Simulation summary

Al2Ir2Ge in P-3m1, trigonal
functional: MACE-MPA-0 (machine-learned potential)
elastic constant C44: 88.61 GPa
Poisson's ratio (Hill average): 0.330
longitudinal speed of sound in a polycrystal: 5.117 km/s
transverse speed of sound in a polycrystal: 2.579 km/s
elastic Debye temperature: 342.3 K

WMoO4 in R3m
functional: r2SCAN+rVV10
hole mass (harmonic mean over directions): 0.490 m_e

Hf2Se4Br3Cl in P1, triclinic
functional: HSE06+D3(BJ)
calculated band gap: 2.25 eV

TaLiNaCsS4 in I-4, tetragonal
functional: r2SCAN
formation energy: -1.42 eV per atom